HfGeO4 (Cmmm) / PBE+U / effective mass of electrons 0.33 mₑ
Cd6S3Se2Te (P3m1) / TASK / effective mass of electrons 0.18 mₑ
Hf2Zr3O10 (I4/mmm) / GGA-PBEsol / effective mass of electrons 0.83 mₑ
cesium potassium indium iodide Cs2KInI6 (Fm-3m) / GGA-PBEsol / effective mass of electrons 0.31 mₑ
LiBaScTeO6 (F-43m) / LDA+U / effective mass of electrons 1.03 mₑ
α-AlF3 (R-3c) / RPBE / effective mass of electrons 0.83 mₑ
Sc3InGa2N6 (P3m1) / LDA / effective mass of electrons 0.44 mₑ
SiGe5N8 (Pm), (001) plane strained biaxially by -3% / r²SCAN / effective mass of electrons 0.31 mₑ
Ag3VO4 (C2/c), +1.5% biaxial strain in the (001) plane / GGA-PBEsol / effective mass of electrons 1.34 mₑ
MgPbSSe (R3m) / GGA-PBEsol / effective mass of electrons 0.27 mₑ
SnGeSb4Te8, sheet, +2% uniaxial strain along a shortest lattice vector, other dimensions held / GGA-PBE / effective mass of electrons 0.11 mₑ
LaBiAl2O6 (P4/nbm) / PBE+D3(BJ) / effective mass of electrons 0.59 mₑ
W2Mo2Te5SSe2 (Cm) / optB88-vdW (remark: doubtful) / effective mass of electrons 0.55 mₑ
B3NP2 (P3m1) / GGA-PBEsol / effective mass of electrons 0.42 mₑ
lead zirconium titanium oxide Pb2ZrTiO6 (Pmm2), +1% biaxial (001) strain at constant perpendicular cell length / GGA-PBEsol (remark: doubtful) / effective mass of electrons 1.06 mₑ
zinc-blende AlAs (F-43m), (110) plane strained biaxially by -0.8% / GLLB-SC (remark: doubtful: the result may have an error that comes from the set-up or the analysis) / effective mass of electrons 0.33 mₑ [measured: unstrained AlAs (F-43m): electron mass = 0.35 m_e (density-of-states, approximate)]
SnSi9 (I-4m2) / LDA (remark: doubtful: the gap is so narrow that the bands may be inverted) / effective mass of electrons 0.29 mₑ
Mg2GeSiO6 (R3) / GGA-PBE / effective mass of electrons 0.39 mₑ
indium aluminum arsenide InAlAs2 (F-43m), same cell size and shape as InAlP2 / GGA-PBEsol / effective mass of electrons 0.24 mₑ
Sc3AlB2N6 (Cm) / r²SCAN / effective mass of electrons 1.58 mₑ
33R-SiC / mBJ / effective mass of electrons 0.50 mₑ [measured: SiC (α, wurtzite, P63mc): electron mass = 0.6 m_e]
SiO2 (P6222) / LDA / effective mass of electrons 0.97 mₑ [measured: SiO2 (amorphous): electron mass = 0.5 m_e (film, tunnelling effective mass, thermally grown thin oxide, Fowler-Nordheim tunnelling)]
InGa3Se3S (P3m1) / optB88-vdW / effective mass of electrons 0.11 mₑ
GeSn3O4 (Cm) / rev-vdW-DF2 / effective mass of electrons 0.35 mₑ
NaSbBr4, two-dimensional structure, same cell size and shape as AgSbBr4 / LDA / effective mass of electrons 0.42 mₑ
CsRbSnBr2Cl4 (I-4m2), shear strain of +4.5% between the [100] and [001] directions / GGA-PBE (remark: doubtful: the differences between the cells may be largely numerical noise or rounding) / effective mass of electrons 0.55 mₑ
GeSi5C6 (P31m) / LAK / effective mass of electrons 0.37 mₑ
hexagonal InGaO3 (P63/mmc), +2% biaxial strain in the (0001) plane / mBJ / effective mass of electrons 0.31 mₑ
WSeTe (P-6m2) / r2SCAN+D3(BJ) / effective mass of electrons 0.43 mₑ
tungsten molybdenum telluride W3MoTe8 (P-6m2), +3% biaxial (0001) strain at constant perpendicular cell length / LDA / effective mass of electrons 0.73 mₑ
lead chloride PbCl2, two-dimensional structure / GGA-PBE / effective mass of electrons 0.42 mₑ
InAlO3 (Cm) / GGA-PBE / effective mass of electrons 0.26 mₑ